Simulation summary

MnAlGe, (001)-oriented film, thickness ≈ 12 Å, Mg substituted for the outermost Al / GGA-PBE / density of states within about 0.2 eV of the Fermi level: 0.403 states/eV per atom / spin polarisation near the Fermi level: 5.11 % / largest spin moment on one atom: 2.176 μB
PtGe2 in Pnnm / vdW-DF-cx / density of states within about 0.2 eV of the Fermi level: 0.353 states/eV per atom
CoPd in Pmmn, (100) surface, 6.6 Å film / r²SCAN / density of states within about 0.2 eV of the Fermi level: 0.791 states/eV per atom / spin polarisation near the Fermi level: -69.14 % / largest spin moment on one atom: 2.226 μB
TaPbSe2 in P-6m2, (11-20) face, slab thickness = 3.4 Å / r2SCAN+rVV10 (remark: doubtful) / density of states within about 0.2 eV of the Fermi level: 0.529 states/eV per atom
WMoN in R3m / r²SCAN / density of states within about 0.2 eV of the Fermi level: 0.508 states/eV per atom / mean Fermi velocity: 4.131 10⁵ m/s
AuIn2Sn2 in Fmm2, (0 1 0) face, slab thickness = 4.9 Å / GGA-PBEsol / density of states within about 0.2 eV of the Fermi level: 0.511 states/eV per atom
alpha-Cr, (1 1 1) face, slab thickness = 7.3 Å / AM05 / density of states within about 0.2 eV of the Fermi level: 0.939 states/eV per atom
Ca2GaSn in Amm2, (0 1 0) face, slab thickness = 9.1 Å / GGA-PBEsol / density of states within about 0.2 eV of the Fermi level: 0.447 states/eV per atom
NbNBr in P3m1, 2D form, N = 3 layers / PBE+D3(BJ) / density of states within about 0.2 eV of the Fermi level: 1.153 states/eV per atom
BaHg in Pm-3m / LDA / density of states within about 0.2 eV of the Fermi level: 0.666 states/eV per atom / mean Fermi velocity: 6.965 10⁵ m/s
Ti2NbAl3 in P-3m1 / GGA-PBEsol / density of states within about 0.2 eV of the Fermi level: 0.641 states/eV per atom
Heusler NbRu2Al, (1 1 0) face, slab thickness = 6.5 Å / r2SCAN+rVV10 / density of states within about 0.2 eV of the Fermi level: 0.677 states/eV per atom
3R-NbS2 in R3m, sheet, 2 layers / r2SCAN+D3(BJ) / density of states within about 0.2 eV of the Fermi level: 0.918 states/eV per atom
MnP-type ZrTe, (0 1 0) face, slab thickness = 5.6 Å / GGA-PBEsol / density of states within about 0.2 eV of the Fermi level: 0.942 states/eV per atom
Au, (111)-oriented film, thickness ≈ 7 Å, Pt substituted for the outermost Au / revPBE / density of states within about 0.2 eV of the Fermi level: 1.310 states/eV per atom
Pd, (1 1 1) face, slab thickness = 17.9 Å / GGA-PBEsol / density of states within about 0.2 eV of the Fermi level: 2.146 states/eV per atom